DFT results

(201) VCu surface (No. 129) / r2SCAN / surface formation energy: 2.21 J/m^2
In3AlO6 (Pna21) / r2SCAN / E_f: -2.15 eV/atom